Within VASP (PBEsol), SnS, doped with 10^20.1 cm⁻³ Na, grown at 400 °C with anion share 1 and 10^−2.5 bar of hydrogen, annealed at 275 °C (remark: hydrogen from H2 or its compound with the anion, whichever gives it the lower chemical potential; in holes, at the solubility limit) is found to have a log10 of the doping limit per cubic centimeter of 20.31.
Within VASP (PBEsol with hybrid band edges), GaSe, doped with 10^17.5 cm⁻³ Cd, grown at 700 °C with anion share 1 (remark: in holes, at the solubility limit) is found to have a log10 of the doping limit per cubic centimeter of 16.30.
Within VASP (PBEsol with hybrid band edges), AlSb grown at 500 °C (anion share 1) with Be at a doping level of 10^19.3 cm⁻³ (remark: in holes, at the solubility limit) is found to have a log10 of the doping limit per cubic centimeter of 18.44.
Within VASP (PBEsol), 4H-SiC:Mg ([Mg] = 10^17 cm⁻³, growth temperature 1700 °C, anion share 1) (remark: in holes, at the solubility limit) is found to have a log10 of the doping limit per cubic centimeter of 15.49.
Within VASP (PBEsol with hybrid band edges), GaAs doped to 10^17.4 cm⁻³ with zinc, grown at 700 °C in 10^−1 bar of hydrogen with the anion chemical potential a fraction 0.38 of the way from the anion-poor to the anion-rich limit, and subsequently annealed at 400 °C (remark: in holes, at the solubility limit) is found to have a log10 of the doping limit per cubic centimeter of 19.50.
BAs grown at 900 °C (anion share 0.7) with Si at a doping level of 10^18 cm⁻³ was studied in our DFT code (r2SCAN) (remark: in holes, at the solubility limit), where its log10 of the doping limit per cubic centimeter equals 19.17.
Within our DFT code (r2SCAN), 4H-SiC:Al ([Al] = 10^17.9 cm⁻³, growth temperature 1750 °C, anion share 0.8) (remark: in holes, at the solubility limit) is found to have a log10 of the doping limit per cubic centimeter of 19.78.
GaAs doped to 10^18.55 cm⁻³ with beryllium, grown at 1000 °C in 10^−1 bar of hydrogen with the anion chemical potential a fraction 0.57 of the way from the anion-poor to the anion-rich limit, and subsequently annealed at 550 °C was studied in our DFT code (r2SCAN) (remark: in holes, at the solubility limit), where its log10 of the doping limit per cubic centimeter equals 20.85.
GaP–GaAs alloy (30% GaAs) doped with Zn to 10^18.7 cm⁻³, grown at 1000 °C, anion share 0.8 and a hydrogen partial pressure of 10^−1 bar, with a post-growth anneal at 550 °C was studied in our DFT code (r2SCAN) (remark: in holes, at the solubility limit), where its log10 of the doping limit per cubic centimeter equals 20.26.
GaSb doped to 10^19.95 cm⁻³ with zinc, grown at 500 °C in 10^−1 bar of hydrogen with the anion chemical potential a fraction 0.7 of the way from the anion-poor to the anion-rich limit, and subsequently annealed at 400 °C was studied in VASP (PBEsol with hybrid band edges) (remark: in holes, at the solubility limit), where its log10 of the doping limit per cubic centimeter equals 20.20.
Si co-doped with Ga (10^20.16 cm⁻³) and Sn (10^20.1 cm⁻³) and grown at 900 °C was studied in VASP (PBEsol with hybrid band edges) (remark: in holes, at the solubility limit), where its log10 of the doping limit per cubic centimeter equals 19.47.
WSe2:Ta,F ([Ta] = 10^18 cm⁻³, [F] = 10^19.1 cm⁻³) grown at 600 °C with anion share 0.7 was studied in VASP (PBEsol with hybrid band edges) (remark: in holes, at the solubility limit), where its log10 of the doping limit per cubic centimeter equals 18.43.
Within VASP (PBEsol with hybrid band edges), a crystal of CuScO2 with calcium doping of 10^19.4 per cm³, thermally annealed at 400 °C following 1100 °C growth at anion share 0 and copper share 1 under hydrogen at 10^−1 bar (remark: hydrogen from H2 or its compound with the anion, whichever gives it the lower chemical potential; in holes, at the solubility limit) is found to have a log10 of the doping limit per cubic centimeter of 18.57.
Within HSE (33% exact exchange) defect energies in mass action, GaSb with 20% GaAs, doped with 10^19.7 cm⁻³ Zn, grown at 700 °C with anion share 0.42 (remark: in holes, at the solubility limit) is found to have a log10 of the doping limit per cubic centimeter of 20.36.
Ga-doped Ge (10^20.29 cm⁻³) grown at 420 °C was studied in our DFT code (r2SCAN) (remark: in holes, at the solubility limit), where its log10 of the doping limit per cubic centimeter equals 20.60.
Within VASP (PBEsol with hybrid band edges), MoTe2, doped with 10^19.4 cm⁻³ Nb, grown at 675 °C with anion share 0.1 (remark: in holes, at the solubility limit) is found to have a log10 of the doping limit per cubic centimeter of 20.70.